| Crystal | Symmetry | Case | Theory | Result |
|---|---|---|---|---|
| hcp Mg | - | (10-10) plane strained biaxially by +1.5% | MEAM (force field) | lowest optical phonon at the zone centre (negative if imaginary) 131.0 cm⁻¹ |
| In4Se3S | P3m1, trigonal | - | DFT (LDA) | electron effective mass 0.07 electron masses |
| CrGeTe3 | - | 2D sheet, isotropic in-plane strain of -1.2% | DFT-PBEsol | work function 4.7 eV |
| Mg4As2O9 | P-3, trigonal | P-3 ordering, 67% unlike pairs | MACE-MPA-0 (machine-learned potential) | lowest optical phonon at the zone centre (negative if imaginary) 61.84 cm⁻¹ |